DFT results

Compound, Space group, Method, Remark, Result
TiMoN, P4/nmm, AM05, -, mean density of states in a window of roughly ±0.2 eV centred on EF 0.616 states/eV per atom
Cd2MgCaSe4, P2/m, mTASK, -, theoretical bandgap 1.94 eV
Cu2MgSiSeSTe2, Cm, HSE12+SOC, -, theoretical bandgap 1.81 eV
MgZr2N, R3m, optB86b-vdW, doubtful: it includes the strain energy of another functional's geometry, formation energy -0.98 eV per atom
Cs3Rb2LiSb2, R-3m, GGA-PBEsol, -, lowest zone-center optical phonon frequency (negative if imaginary) 30.13 cm^-1
MnIr2, Cmmm, r²SCAN+rVV10, -, formation energy -0.26 eV per atom
NaLiO, Cmmm, r²SCAN+rVV10, doubtful: the cell and its end members may not have kept one structure, enthalpy of mixing ΔH_mix from the P42/mnm end members Li2O and Na2O 33.74 meV atom⁻¹
Sc2CS, I-42d, HSE, -, theoretical direct band gap 2.005 eV